## Na2PtS2 (Immm)
PET-OMAD-S+D3(BJ) (machine-learned potential) results
remark: without LO-TO splitting
highest phonon wavenumber at q = 0 (without LO–TO splitting): 366 cm^-1

## COSe (R3m), +1.5% biaxial strain in the (10-10) plane
HSE06+D3 results
remark: without LO-TO splitting
highest phonon wavenumber at q = 0 (without LO–TO splitting): 2066 cm^-1